Calculated properties

According to rev-vdW-DF2//r2SCAN+rVV10, SiH$_4$ on fluorinated m-HfO$_2$($\bar{1}$11), surface F density 18.3 × 10¹⁴ cm⁻² (molecular adsorption, coverage 0.76 nm⁻²) (remark: not checked against measurements; the surface is metastable, as it has a lower form) has a binding energy to the surface (negative if bound) of -0.22 eV.
At the GGA-PBEsol level, Y$_3$Ag$_3$Ga$_8$ (Immm) (structure optimized with r2SCAN, axes chosen so that c > b > a) shows a ρ₀λ product along a (constant mean free path approximation) of 27.5 ×10⁻¹⁶ Ω m², a resistivity–mean free path product for transport along b, constant-λ approximation of 46.6 ×10⁻¹⁶ Ω m², a product of bulk resistivity and electron mean free path for current along c, with constant mean free path of 29.2 ×10⁻¹⁶ Ω m² and a product of bulk resistivity and electron mean free path ρ$_{0λ}$ (constant λ, conductivity averaged over directions) of 32.6 ×10⁻¹⁶ Ω m².
According to scalar-relativistic PBE0, an isolated F⁰–Cs⁰ atom pair (vs. E$_{cm}$, classical scattering on the repulsive part of V(r), lowest state found) (remark: not checked against measurements) has a momentum-transfer cross section at 100 eV of 3.28 Å², a momentum-transfer cross section at 300 eV of 2.04 Å², a momentum-transfer cross section at 1000 eV of 1.00 Å² and a momentum-transfer cross section at 3000 eV of 0.463 Å².
According to HSE06 ΔSCF on r2SCAN+rVV10 geometries, a Cl atom (bonded to Nb; one of 5 alike) of intact adsorbed NbCl5 on a-Al$_2$O$_3$ (7.2 OH/nm²) (at a coverage of 0.90/nm²) (remark: its lab check passed, but had no case like this; one small patch, and a learned potential made the glass; the surface is metastable, as it has a lower form) has a Cl 2p3/2 binding energy (referenced to the vacuum level of the adsorbate-free surface, calibrated to one measured line) of 204.14 eV.